First-principles data

C-type GaO9P3; r2SCAN; D_calc: 3.31 g/cm³; energy relative to the most stable decomposition products: -79 meV/atom; cohesive energy (E_coh): 5.25 eV atom⁻¹
CoLiMnRbSe3 in C2/m; r2SCAN; net magnetic moment μ: 0.00 μ_B/atom
CoFeN4Sr4 in Cm; r2SCAN; maximum local magnetic moment: 2.46 Bohr magnetons; saturation magnetisation μ_0M_s: 0.00 T; energy change from FM to the most stable non-FM ordering: -179 meV per magnetic atom
Cu3NbO6 in Ia-3; r2SCAN; heat of formation: -1.38 eV atom⁻¹
FeGeTi in Pnma; r2SCAN; maximum local magnetic moment: 2.48 Bohr magnetons; saturation magnetisation μ_0M_s: 0.55 T; absolute spin polarisation at the Fermi level: 43 %; energy change from FM to the most stable non-FM ordering: 44 meV per magnetic atom
MgP2Sn in Pna21; HSE06; calculated direct band gap: 2.19 eV; calculated Eg (with SOC): 2.18 eV
CsF13Zr3 in P63mc; HSE06; calculated direct band gap: 7.97 eV
Be7B2C3 in P63mc; r2SCANh; calculated energy band gap: 0.37 eV